Q: What does LAK give for a two-dimensional (2D) nanosheet of monoclinic MoWS2Te2 (Cm) (1 layer)?
A: The theoretical lowest direct bandgap is 1.641 eV.